Simulation summary

Calculations on NbCoRhPd (Pmmm) with DFT (r2SCAN) yield a quadrupole coupling size (Pd) of 46.0 MHz and a highest NQR line (Pd) of 13.1 MHz.
Calculations on tetragonal BiGaNi2Zr2 (I-42d, tetragonal) with DFT (r2SCAN) yield a quadrupole coupling size (Ni) of 16.2 MHz, a highest NQR line (Ni) of 9.24 MHz, a field gradient Vzz (Ga) of -1.68 ×10²¹ V/m², a field gradient's asymmetry (Ga) of 0.00, a quadrupole coupling size (Ga) of 6.96 MHz and a highest NQR line (Ga) of 3.48 MHz.
With DFT (r2SCAN), we obtain for tetragonal CaIrTi (P4/nmm, tetragonal) a quadrupole coupling size (Ti) of 15.7 MHz and a highest NQR line (Ti) of 3.37 MHz.
With DFT (r2SCAN), we obtain for Sc2Mn3Co (C2/m) a quadrupole coupling size (Co) of 23.8 MHz and a highest NQR line (Co) of 5.07 MHz.
With DFT (r2SCAN), we obtain for NaBeMnSe3 (Cmcm) a quadrupole coupling size (Be) of 0.107 MHz, a highest NQR line (Be) of 0.058 MHz, a field gradient Vzz (Mn) of 2.04 ×10²¹ V/m², a field gradient's asymmetry (Mn) of 0.02, a quadrupole coupling size (Mn) of 16.3 MHz and a highest NQR line (Mn) of 4.89 MHz.
With r2SCAN+U, we obtain for double perovskite Bi2MnNiO6 (P2_1/c, monoclinic) a quadrupole coupling size (Ni) of 3.16 MHz, a highest NQR line (Ni) of 1.61 MHz, a field gradient Vzz (Mn) of -0.49 ×10²¹ V/m², a field gradient's asymmetry (Mn) of 0.92, a quadrupole coupling size (Mn) of 3.88 MHz and a highest NQR line (Mn) of 1.04 MHz.
Calculations on triclinic BiBr6CsCu (P1, triclinic) with r2SCAN+U+rVV10 yield a quadrupole coupling size (Bi) of 130 MHz, a highest NQR line (Bi) of 20.1 MHz, a field gradient Vzz (Cu) of -13.8 ×10²¹ V/m², a field gradient's asymmetry (Cu) of 0.33, a quadrupole coupling size (Cu) of 73.5 MHz and a highest NQR line (Cu) of 37.4 MHz.
Calculations on monoclinic C4H2KN3O (P2_1/c, monoclinic) with r2SCAN+rVV10 yield a quadrupole coupling size (O) of 7.93 MHz and a highest NQR line (O) of 2.16 MHz.